crystal & symmetry & method & result \\
\hline
ruthenium nickel germanide RuNiGe2 & P4/mmm & GGA-PBEsol & average volume per atom 13 Å^3/atom \\
tantalum germanide TaGe & P6_3/mmc & GGA-PBEsol & density ρ 9.804 g/cm3; ⟨dNN⟩ 2.528 angstrom; a-axis length 4.429 angstrom; cell parameter along the c axis 5.056 angstrom; ⟨d⟩ from the Ta site to its 4 NNs 2.543 angstrom \\